First-principles data

CsGaSe2-mC16 in C2/c by r2SCAN+rVV10 -> shear modulus G 8 GPa, Young modulus 20 GPa
CuPt-ordered In$_{0.5}$Ga$_{0.5}$As by r2SCAN+rVV10 -> shear modulus G 36 GPa, Young modulus 90 GPa
NaTi5O4 in P63mc by r2SCAN+rVV10 -> shear modulus G 122 GPa, Young modulus 298 GPa
Ca$_{12}$Al$_{14}$O$_{33}$ (calcium aluminum oxide) in P1, no. 1 by DFT-r2SCAN -> shear modulus G 53 GPa, Young modulus 136 GPa